La2PdNiPb2 [P-6m2] by PBEsol -> mean density of states in a window of roughly ±0.2 eV centred on E_F 0.635 states/eV per atom, Voigt–Reuss–Hill shear modulus 28.54 GPa, polycrystalline Young's modulus (Hill) 75.80 GPa, C11 139.6 GPa, C12 94.22 GPa, C13 53.23 GPa
VCoFe [P4/nmm] by LDA -> mean density of states in a window of roughly ±0.2 eV centred on E_F 0.969 states/eV per atom, spin polarization ratio near the Fermi energy -28.56 %, maximum local spin moment 1.816 μ_B